Computed values

formula & symmetry & experiment & functional & remark & result \\
\hline
tetragonal strontium dioxide (SrO$_2$) & I4$_1$/amd & - & LDA & doubtful & density of states within about 0.4 eV of the Fermi level 0.457 states/eV per atom \\
orthorhombic GaRhTi$_2$ & Pmmm & - & PBEsol & - & lattice constant a 2.893 Å; lattice constant b 3.723 Å; lattice constant c 5.462 Å; density 7.574 g/cm³; mean distance to the nearest neighbour 2.704 Å \\
B1 strontium monotelluride & - & refractive index = 2.408 (at 589 nm) & PBEsol & - & mean electronic relative permittivity 6.232; long-wavelength refractive index (mean over directions) 2.496; birefringence (extraordinary less ordinary index) 0.000 \\
delafossite CuScO$_2$ & R$\bar{3}$m & a = 3.22, c = 17.099 Å (delafossite) & PBEsol & - & lattice constant a 3.207 Å; lattice constant c 16.98 Å; density 4.627 g/cm³; mean distance to the nearest neighbour 1.890 Å; shortest distance from Sc to its first shell of neighbours 2.111 Å; longest distance from Sc to its first shell of neighbours 2.111 Å \\